Simulation summary

When VCu3 (space group I4/mmm) (with the lattice vectors of VNi3) is calculated with PBEsol, the lowest zone-center optical phonon frequency (negative if imaginary) is 216.1 cm⁻¹. When V5Si (space group Cmmm) is calculated with PET-OMAD-S (machine-learned potential), the lowest zone-center optical phonon frequency (negative if imaginary) is 159.6 cm⁻¹. When MgYIr2Ga2 (space group P-3m1) (+2% biaxial (0001) strain at constant perpendicular cell length) is calculated with HSE06, the lowest zone-center optical phonon frequency (negative if imaginary) is 71.29 cm⁻¹. We ran Stillinger-Weber (force field) on ordered Cd0.6Zn0.4Se0.4Te0.6 (space group R3m) ((0001) in-plane biaxial strain of +1.5%) and found that its lowest zone-center optical phonon frequency (negative if imaginary) is 34.01 cm⁻¹. We ran PBEsol on SnZn3TeSe3 (space group Pm) and found that its lowest zone-center optical phonon frequency (negative if imaginary) is 42.75 cm⁻¹, its ⟨ε∞⟩ is 9.757 and its long-wavelength index of refraction (isotropic average) is 3.124. We ran PBEsol on ordered Rb0.75K0.25I (space group Cmmm) and found that its lowest zone-center optical phonon frequency (negative if imaginary) is 24.29 cm⁻¹, its ⟨ε∞⟩ is 2.888 and its long-wavelength index of refraction (isotropic average) is 1.700. We ran PBEsol on Y2Ir2Cu (space group Immm) and found that its lowest zone-center optical phonon frequency (negative if imaginary) is 93.01 cm⁻¹. When NbIrCo2 (space group P4/mmm) ((110) in-plane biaxial strain of +1.6%) is calculated with HSEsol, the lowest zone-center optical phonon frequency (negative if imaginary) is 150.2 cm⁻¹. When SnPbGe4S2Te4 (space group Cm) ((001) in-plane biaxial strain of +3%) is calculated with r²SCAN, the lowest zone-center optical phonon frequency (negative if imaginary) is 34.77 cm⁻¹. When Ti2VC2Si (space group P3m1) is calculated with PET-MAD-S 1.6 (machine-learned potential), the lowest zone-center optical phonon frequency (negative if imaginary) is 93.45 cm⁻¹. When AgAl3As2Te2 (space group P-4m2) is calculated with r²SCAN, the lowest zone-center optical phonon frequency (negative if imaginary) is 33.29 cm⁻¹, the ⟨ε∞⟩ is 8.006 and the long-wavelength index of refraction (isotropic average) is 2.829. When RbAg2RhF6 (space group R-3) ((11-20) in-plane biaxial strain of +1.6%) is calculated with r²SCAN, the lowest zone-center optical phonon frequency (negative if imaginary) is 60.15 cm⁻¹, the ⟨ε∞⟩ is 2.812 and the long-wavelength index of refraction (isotropic average) is 1.677. When Fe5Al4Si (space group P4/mmm) ((110) in-plane biaxial strain of -1.5%) is calculated with PET-OMat-S (machine-learned potential), the lowest zone-center optical phonon frequency (negative if imaginary) is 102.8 cm⁻¹. When MgZr3N (space group Pmmm) (-3.6% uniaxial strain along [100]) is calculated with HSE06, the lowest zone-center optical phonon frequency (negative if imaginary) is 135.9 cm⁻¹. When Ti4PtLi (space group P4/mmm) (-2.4% biaxial (110) strain at constant perpendicular cell length) is calculated with r²SCAN, the lowest zone-center optical phonon frequency (negative if imaginary) is 116.5 cm⁻¹. We ran HSE06 on ordered Mg0.5Hg0.25Zn0.25S (space group P3m1) and found that its lowest zone-center optical phonon frequency (negative if imaginary) is 33.06 cm⁻¹. When trirutile ZnTa2O6 (under uniaxial strain of -3% in the [001] direction) is calculated with r²SCAN, the lowest zone-center optical phonon frequency (negative if imaginary) is 27.00 cm⁻¹, the ⟨ε∞⟩ is 5.061, the long-wavelength index of refraction (isotropic average) is 2.250 and the birefringence (ne − no) is 0.061. When Sc3Au2Zn (space group P4/mmm) is calculated with r²SCAN, the lowest zone-center optical phonon frequency (negative if imaginary) is 53.30 cm⁻¹. We ran PBEsol on CsRbSrSe2O8 (space group R3m) and found that its lowest zone-center optical phonon frequency (negative if imaginary) is -57.55 cm⁻¹, its ⟨ε∞⟩ is 2.903, its long-wavelength index of refraction (isotropic average) is 1.704 and its birefringence (ne − no) is -0.018. We ran LDA on RbNaZn2P2 (space group P4mm) and found that its lowest zone-center optical phonon frequency (negative if imaginary) is 80.42 cm⁻¹. When LiTaIrAl (space group F-43m) (+1.5% biaxial strain in the (001) plane) is calculated with r2SCAN+D3(BJ), the lowest zone-center optical phonon frequency (negative if imaginary) is 168.2 cm⁻¹, the ⟨ε∞⟩ is 18.64 and the long-wavelength index of refraction (isotropic average) is 4.318. We ran PET-OMat-S (machine-learned potential) on TiWSi (space group Pnma) and found that its lowest zone-center optical phonon frequency (negative if imaginary) is 105.6 cm⁻¹. When RaSr2Se3 (space group P-3m1) is calculated with vdW-DF2, the lowest zone-center optical phonon frequency (negative if imaginary) is 54.47 cm⁻¹. When CdLaYAl (space group F-43m) is calculated with HSE06, the lowest zone-center optical phonon frequency (negative if imaginary) is 103.4 cm⁻¹. We ran rVV10 on Hf2TiS3Se3 (space group R3) and found that its lowest zone-center optical phonon frequency (negative if imaginary) is 54.11 cm⁻¹. We ran GFN1-xTB (tight binding) on rock-salt InN (space group Fm-3m) (under uniaxial strain of +1% in the [111] direction) and found that its lowest zone-center optical phonon frequency (negative if imaginary) is 253.7 cm⁻¹. When Zr2Mo3Al (space group R-3m) is calculated with SevenNet-0 (machine-learned potential), the lowest zone-center optical phonon frequency (negative if imaginary) is 82.61 cm⁻¹. When CoPt3 (space group C2/m) (+3.6% biaxial (001) strain at constant perpendicular cell length) is calculated with r²SCAN, the lowest zone-center optical phonon frequency (negative if imaginary) is 70.65 cm⁻¹. We ran HSE06+D3(BJ) on MoSSe (space group Cm) (+1.5% biaxial strain in the (100) plane) and found that its lowest zone-center optical phonon frequency (negative if imaginary) is 125.5 cm⁻¹. When 3R-AgAlO2 ((0001) in-plane biaxial strain of +1.6%) is calculated with PBEsol, the lowest zone-center optical phonon frequency (negative if imaginary) is 101.1 cm⁻¹, the average κL at 300 K is 35.06 W/m·K, the κL (⊥ c, 300 K) is 34.20 W/m·K, the κL along the c axis at 300 K is 36.79 W/m·K and the average lattice thermal conductivity of the isotopically pure crystal at 300 K is 35.42 W/m·K. We ran PET-OMAD-S (machine-learned potential) on Ti2HfCN2 (space group Imm2) and found that its lowest zone-center optical phonon frequency (negative if imaginary) is 192.6 cm⁻¹. We ran PBEsol on Zr2TaSiC4 (space group P3m1) (+3% biaxial (11-20) strain at constant perpendicular cell length) and found that its lowest zone-center optical phonon frequency (negative if imaginary) is 56.33 cm⁻¹.